- N2 adsorbate on Ru(10-11): rev-vdW-DF2 (remark: this method missed its lab check) adsorption energy (negative values indicate binding) -0.94 eV, energy of formation from NH3(g) and H2(g) 0.75 eV
- hydroxylated (111)-oriented slab of bixbyite Y2O3 with 3.1 bridged OH groups per nm², C atom (in C6H6N; bonded to N and 2 C, and to Y of the surface) of the adsorbed product of the step OH* + aniline → NHPh* + H2O, coverage 0.52 × 10¹⁴ cm⁻²: r2SCAN ΔSCF on r2SCAN+rVV10 geometries (remark: not checked against measurements; the product may have lower forms) C 1s binding energy minus that of C attached to N and 2 C in gas-phase C₆H₅NH₂ -1.43 eV, initial-state part of the C 1s shift (relative to C bonded to N and 2 C in gaseous aniline) -0.21 eV, final-state (screening) part of the C 1s shift (relative to C bonded to N and 2 C in gaseous aniline) -1.22 eV